Be2Si2PAs3 (space group C2) / HSE06 / ΔEf: -0.3 eV atom⁻¹
NbTa2W5 (space group Pm) / MACE-MPA-0 (machine-learned potential) / ΔEf: -0.1 eV atom⁻¹
Ba3Zn2O5 (space group Immm) / PBEsol / ΔEf: -2.1 eV atom⁻¹
NiRhPdGa (space group F-43m) / PET-OMat-S (machine-learned potential) / ΔEf: -0.4 eV atom⁻¹
Pt2Cu (space group Fd-3m) / LDA / ΔEf: 0.3 eV atom⁻¹
Sc3Ga2Al2N7 (space group R3m) / r²SCAN+D3(BJ)-ATM / ΔEf: -1.4 eV atom⁻¹
Cu2C2N2TeSe (space group P3m1) / r2SCAN / ΔEf: 0.3 eV atom⁻¹
Np3Tl (space group Pm-3m) / PBEsol / ΔEf: 0.8 eV atom⁻¹
CuZnInO3 (space group P3m1) / optB88-vdW (remark: doubtful: it includes the strain energy of another functional's geometry) / ΔEf: -1.2 eV atom⁻¹
KB3S5 (space group P1) / r2SCAN / ΔEf: -0.8 eV atom⁻¹
FeTi2Si2 (space group C2/m) / HSE06 (remark: doubtful: it includes the strain energy of another functional's geometry) / ΔEf: -0.5 eV atom⁻¹
Ni8Ge (space group I4/mmm) / PBEsol / ΔEf: -0.1 eV atom⁻¹
Cu2CrGeSe4 (space group I-42m) / PBEsol / ΔEf: -0.2 eV atom⁻¹
CuTaF6 (space group C2/m) / LDA (remark: doubtful: it includes the strain energy of another functional's geometry) / ΔEf: -2.9 eV atom⁻¹
Cd7Se5Te2 (space group R3m) / r2SCAN / ΔEf: -0.7 eV atom⁻¹
HfV2SnS8 (space group P2/m), FM spin arrangement / HSE06+D3(BJ) / ΔEf: -1.1 eV atom⁻¹
In3AsSb2 (space group P-3m1), P-3m1 site ordering, fraction of unlike pairs = 17% / PBEsol / ΔEf: 0.0 eV atom⁻¹
AgLaPt2Al2 (space group P-3m1) / PET-MAD-S 1.6 (machine-learned potential) / ΔEf: -1.0 eV atom⁻¹
W2VSnS8 (space group Imm2) / rVV10 / ΔEf: -0.7 eV atom⁻¹
ordered Zn0.25Hg0.75Te (space group Amm2) / PET-OMat-S (machine-learned potential) / ΔEf: -0.2 eV atom⁻¹
In7NP6 (space group R3m) / r2SCAN / ΔEf: -0.3 eV atom⁻¹
HgGe3C2 (space group P3m1) / PET-MAD-S 1.6 (machine-learned potential) / ΔEf: 1.0 eV atom⁻¹
Ru2RhAl3 (space group P4/mmm) / HSE06 (remark: doubtful: it includes the strain energy of another functional's geometry) / ΔEf: -1.1 eV atom⁻¹
MgLa2SiSe6 (space group R-3) / SevenNet-l3i5 (machine-learned potential) / ΔEf: -1.2 eV atom⁻¹
MgMnCoPt (space group P-42m) / MACE-MPA-0 (machine-learned potential) / ΔEf: -0.3 eV atom⁻¹
In2Al4PSb5 (space group P3m1) / PET-MAD-S 1.6 (machine-learned potential) / ΔEf: -0.2 eV atom⁻¹
HfSnPtTe6 (space group Cm) / TPSS (remark: doubtful: it includes the strain energy of another functional's geometry) / ΔEf: -0.4 eV atom⁻¹
Co2Au2CuSb (space group P-6m2) / AM05 (remark: doubtful: it includes the strain energy of another functional's geometry) / ΔEf: 0.2 eV atom⁻¹
LiAgPb2Te2F2 (space group P-4m2) / PET-MAD-S 1.6 (machine-learned potential) / ΔEf: -1.3 eV atom⁻¹
In4Pd6SnPb (space group C2/m) / SOGGA11 (remark: doubtful: it includes the strain energy of another functional's geometry) / ΔEf: -0.4 eV atom⁻¹
Be2Zn5S5Se2 (space group R3m) / PBEsol / ΔEf: -0.8 eV atom⁻¹
RuFe3Al4 (space group P4/mmm) / PBEsol / ΔEf: -0.4 eV atom⁻¹